compound	symmetry	theory	crystal density [g/cm^3]
CsTlBr3	R-3	r²SCAN+rVV10	5.01
BaAgSn2	Cmcm	r2SCAN	6.71